Computed values

At the r2SCAN, for the best-conducting or the mean polarisation level, LiTe2 (P-3m1, #164) shows a ħω_p of the lowest plasmon (most conductive polarisation or polarisation average) of 4.72 eV.
At the DFT (r2SCAN) level, Sm3CuSnS7 (P6_3, #173) shows an E_f of -1.7 eV/atom.
At the r2SCAN+rVV10 level, tetragonal BiOCl (P4/nmm) shows a frequency of the softest optical mode at the Brillouin-zone center of 70 cm^-1, a highest zone-centre phonon wavenumber with the longitudinal-optical (LO) correction of 542 cm^-1 and a lowest principal value of static ε_r of 11.60.
According to r2SCAN+rVV10, Ba2Zn (I4/mmm, #139) has a computed band gap of 0.0 eV.